Simulation summary

(10-10) TaIrCo surface (space group P6₃/mmc, #194), d_slab = 11.0 Å; vdW-DF-cx; calculated band gap 0.00 eV
HfZrS2Te2 (space group P2/m); HISS+SOC; calculated band gap 0.00 eV
Sb3Te2Se2 (space group C2/m), (010) surface, 10.7 Å film; HSE06; calculated band gap 0.00 eV
LaScAl₂ (space group P4/mmm, #123); HSE06; calculated band gap 0.00 eV
4H-silver monoiodide, isolated sheet, 3-layer; HSE06+D3; calculated band gap 2.79 eV; vs measured: bulk AgI (cubic): band gap 2.8 eV
(001) Pt₈In surface (space group I4/mmm, #139), d_slab = 3.9 Å; HSE06; calculated band gap 0.00 eV
(110) Ag₂SnTe₃ surface (space group Cmc2₁, #36), d_slab = 6.7 Å; HSE06; calculated band gap 1.47 eV; vs measured: bulk Ag2SnTe3 (phase not stated): band gap 0.08 eV (thermal gap, transport)
(100) TiCoGe₂ surface (space group P4/nmm, #129), d_slab = 3.7 Å; optPBE-vdW; calculated band gap 0.00 eV
(100) MnCo₄Ni₈ surface (space group C2/m, #12), d_slab = 3.9 Å; HSE06; calculated band gap 0.00 eV
Hg₂PoTe (space group P4/mmm, #123); HISS; calculated band gap 0.00 eV
pyrite cobalt disulphide; HSE06; calculated band gap 0.00 eV; vs measured: band gap 0 eV (a metal, no gap)
K₂VCl₃F (space group Immm, #71); HSE12s (remark: not the ground state); calculated band gap 4.12 eV
Sn₂Pb₃Se₅S (space group C2/m, #12); optB88-vdW; calculated band gap 0.00 eV
HfZrSn6S16 (space group Cm); HSE06+D3(BJ); calculated band gap 1.93 eV
(110) GaAlNP surface (space group Pmc2₁, #26), d_slab = 6.1 Å; HISS; calculated band gap 3.70 eV
(11-20) InAlSbAs surface (space group P3m1, #156), d_slab = 13.0 Å; r2SCAN; calculated band gap 1.11 eV